crystal & system & method & remark & result \\
\hline
monolayer WSe2 capped with amorphous HfO2 & Hf atom (bonded to 7 O at 2.05 to 2.50 Å and 1 Cl at 2.38 Å; bonded to the added Cl; 2.8 Å into the amorphous HfO2 from the interface) at an O dangling bond (backed by one Hf) with Cl in place of the O (charge 0; 1.2 Å into the amorphous HfO2 from the interface) in a stack & PBEsol ΔSCF on HSE06+D3(BJ) geometries & atoms' shifts narrowly missed their lab check; one small model of the interface; the frozen core made Hf's shifts 21% too large in test molecules & core-level Hf 4f binding-energy shift (relative to the mean line inside the amorphous HfO2 without the defect) 0.03 eV; initial-state part of the Hf 4f shift (relative to the mean line inside the amorphous HfO2 without the defect) 0.19 eV; final-state (screening) part of the Hf 4f shift (relative to the mean line inside the amorphous HfO2 without the defect) -0.16 eV \\
HfO2/SiO2 bilayer on (110) silicon & Hf atom (bonded to 6 O at 1.97 to 2.34 Å and 1 H at 2.03 Å; bonded to the added H; 1.2 Å into the amorphous HfO2 from the SiO2/HfO2 interface nearest the channel's lower face) at interstitial H (charge -1; 0.6 Å into the amorphous SiO2 from the SiO2/HfO2 interface nearest the channel's lower face) in a stack & PBEsol ΔSCF on HSE06 geometries & atoms' shifts narrowly missed their lab check; one small model of the interface; a final state kept from drawing electrons into an empty level; the frozen core made Hf's shifts 21% too large in test molecules & core-level Hf 4f binding-energy shift (relative to the mean line inside the amorphous HfO2 without the defect) -0.51 eV; initial-state part of the Hf 4f shift (relative to the mean line inside the amorphous HfO2 without the defect) -0.47 eV; final-state (screening) part of the Hf 4f shift (relative to the mean line inside the amorphous HfO2 without the defect) -0.04 eV \\
a-HfO2/a-InGaZn4O7 stack & Hf atom (bonded to 5 O at 2.02 to 2.31 Å and 1 Ga at 3.13 Å; 2.0 Å from the defect's centre; 0.3 Å into the amorphous HfO2 from the interface) at an O vacancy (charge 0; 0.6 Å into the amorphous InGaZn4O7 from the interface) in a stack & HSE06 ΔSCF & atoms' shifts narrowly missed their lab check; one small model of the interface; the frozen core made Hf's shifts 21% too large in test molecules & core-level Hf 4f binding-energy shift (relative to the mean line inside the amorphous HfO2 without the defect) -0.03 eV \\
Pt(111)/m-HfO2(010)/Pt(111) MIM stack & Hf atom (bonded to 5 O at 1.98 to 2.24 Å and 2 Pt at 3.03 to 3.06 Å; 3.6 Å from the defect's centre; 3.0 Å into the monoclinic HfO2(010) from the electrode's outer plane) at C on O's site (1.3 Å outside the electrode's outer plane) in a stack & LAK ΔSCF on r2SCAN geometries & atoms' shifts narrowly missed their lab check; one small model of the interface; atoms move off their sites; the shift's zero is unsure by a few tenths of an eV; the frozen core made Hf's shifts 21% too large in test molecules & core-level Hf 4f binding-energy shift (relative to the mean line 3 to 5.5 Å from the metal in the monoclinic HfO2(010) without the defect) -0.17 eV \\